- NaNiVO4 in R-3: Meep, on r²SCAN with the gap of HSE06 wire-grid polarisation extinction ratio for 193 nm light 26.6 dB, transmission of the wire grid at 193 nm 31 %